DFT results

orthorhombic HgH₂SCl₂ (Cmc2₁, orthorhombic) / r2SCAN+rVV10 / electrons per atom (filled shells, Cl 3p) 5.6 / band centre from the valence band top (filled shells, Cl 3p) -1.22 eV
cubic PdBiS (P2₁3, cubic) / r2SCAN / plasma frequency 2.50 eV / rms Fermi velocity 3.76 ×10⁵ m/s / resistivity times mean free path 34.1 ×10⁻¹⁶ Ω m²